Simulation summary

Compound & System & Functional & Remark & d$_{min}$(Co_ads-Ru_surf) [angstrom] \\
\hline
Co(CO)$_3$(NO) on the bare ruthenium (0001) surface & molecular adsorbate, areal density 0.99 nm⁻² & rev-vdW-DF2 & partly dissociated, with a bond stretched by over 18% & 2.48 \\